First-principles data

| Compound | Space group | Theory | Result |
|---|---|---|---|
| Al₂ZnMg | I4̄m2, #119 | DFT (r2SCAN) | cell volume per atom 17 A^3/atom |
| AuSc6Se3S2 | C2/m | DFT (r2SCAN) | fraction of daylight transmitted by a 10-nm-thick film 48 %; bandwidth of hyperbolic dispersion 0.00 eV; mean interband ε″ (800–2500 nm) 33 |